Calculated properties

Compound  Case  Method  Remark  E_abs for hole photoemission to the valence band from q = +6 (vertical) [eV]
monoclinic hafnia  interstitial Mo atom (Mo_i), N↑ − N↓ equivalent to 0 μB at q = +6 and 1 μB at q = +5  DD-r²SCAN  an unsure charge correction; the host also self-traps holes; such values missed their lab check  1.56